As measured, Sn (phase not stated) has a work function of 4.42 eV (polycrystal, not well substantiated, contact potential difference). With DFT-PBEsol, we obtain for the (001) facet of bct Sn (space group I4/mmm, #139) (21.9 Å thin film) a work function of 4.05 eV.